Calculations on Mo-doped m-HfO₂ (space group P21/c), 12.5% Mo and 6.25% charge-compensating vacancies on the cation sites (stress-free, one quasi-random Hf26Mo4O64 cell) with r2SCAN+rVV10 yield a mean Bader charge of Mo of 2.82 e, a mean Bader charge of Hf of 2.72 e and a mean Bader charge of O of -1.28 e.